| Compound | Symmetry | Case | expt. | Theory | Remark | Energy of formation [eV per atom] |
|---|---|---|---|---|---|---|
| cubic MgScNi4 intermetallic | F-43m | - | - | LDA | - | -0.46 |
| monoclinic ordered KI1.5Br0.5 | C2/m | - | - | PET-OMAD-S (machine-learned potential) | - | -1.10 |
| rhombohedral copper gallium oxide (Cu2Ga2O5) | R3m | - | - | PBEsol | - | -1.21 |
| hexagonal tin beryllium selenide (SnBeSe2) | P63mc | - | - | r2SCAN | doubtful: it includes the strain energy of another functional's geometry | -0.54 |
| triclinic ordered CsNbTe0.5S0.5Se2 | P1 | - | - | r2SCAN | - | -1.06 |
| tetragonal AuAgBeGeS4 | I-4 | - | - | SG4 | - | -0.28 |
| rhombohedral ordered LiMg0.5Cd0.5N | R3m | - | - | r2SCAN | - | -0.45 |
| rhombohedral PbGeS2 | R-3m | - | - | r2SCAN | - | -0.39 |
| InBPSb | Pmm2 | - | - | r2SCAN | - | 0.02 |
| CaPdAlSi2 | I-4m2 | - | - | SevenNet-0 (machine-learned potential) | - | -0.61 |
| MgTaCu2 | Fm-3m | - | - | PET-OMAD-S (machine-learned potential) | - | 0.10 |
| tetragonal FeMn4 intermetallic | I4/m | - | - | RPA@PBEsol | not the ground state; doubtful: it includes the strain energy of another functional's geometry | 0.11 |
| trigonal hafnium titanium carbide (HfTi5C6) | P-3m1 | - | - | HSE06 | doubtful: it includes the strain energy of another functional's geometry | -1.00 |
| Ni2In-type calcium dihydride | - | started as P63/mmc | CaH2 (orthorhombic, Pnma): formation enthalpy -46.6 kcal/mol | SCAN+rVV10 | - | -0.64 |
| Mg4ZnCdO6 | C2/m | - | - | LDA | - | -2.59 |
| Si6C4SnGe | Cm | - | - | r2SCAN | - | 0.49 |
| B2NP | I-42d | - | - | PET-MAD-S 1.6 (machine-learned potential) | - | -0.48 |
| cubic ordered Y3Sn0.5Ge0.5C | Fm-3m | - | - | optB88-vdW | - | -0.70 |
| orthorhombic strontium tin oxide (Sr3SnO4) | Amm2 | - | - | SevenNet-0 (machine-learned potential) | - | -2.37 |
| tetragonal Al4ScSb4P | I-4 | - | - | r2SCAN | - | -0.37 |
| kesterite ZnCu2GeTe4 | - | - | - | BEEF-vdW | - | -0.19 |
| cubic zinc hafnium oxide (Zn6HfO8) | Fm-3m | - | - | r2SCAN+D3(BJ) | - | -1.88 |
| tetragonal iron cobalt palladium nitride (FeCo2PdN) | P4/mmm | - | - | r2SCAN | - | -0.11 |
| tetragonal FeCa2O2F2 | I4/mmm | - | - | HSE06 | - | -3.00 |